[HSE06] N_O+F near the a-SiO2/a-InGaZnO4 interface (model 2), 6.4 Å from interface 1 on the amorphous InGaZnO4 side (remark: one site in one model; a metastable level; the glass itself may hold the carrier; its depth differs with its charge; this method missed its lab check): (-1/-2) charge transition level above the VBM of amorphous InGaZnO4 = 0.91 eV
[HISS] Fe-on-Ga substitutional defect near the amorphous Al2O3/amorphous InGaZnO4 heterointerface, 2.3 Å from interface 1 on the amorphous InGaZnO4 side (remark: one site in one model; the glass itself may hold the carrier; the same calculation in HSE06 missed its lab check): (+2/+1) charge transition level above the VBM of amorphous InGaZnO4 = 0.44 eV
[r²SCAN] O_i near the a-HfO2/a-InGaZnO4 interface, amorphous InGaZnO4 layer, 1.4 Å away from interface 1, bonded to 1 oxygen when the charge is +2, and to 1 gallium and 3 zinc when it is -2 (remark: one site in one model; the glass itself may hold the carrier; includes a wider rearrangement of the stack; the defect moves or rebonds away from this site; the same calculation in HSE06 missed its lab check): (0/-2) charge transition level above the VBM of amorphous InGaZnO4 = 1.24 eV